Computed values

amorphous InGaZnO₄ surface with an OH density of 6.9 nm⁻², reaction Ru(EtCp)2 → Ru(EtCp)* + EtCp* (Ru(EtCp)2 = bis(ethylcyclopentadienyl)ruthenium), 1.16 nm² surface unit cell by optB88-vdW//r²SCAN+rVV10 (remark: not checked against measurements; one patch of a glass that a learned potential made; the slab has a lower form) => reaction energy (from the separated reactants to the adsorbed products) 0.39 eV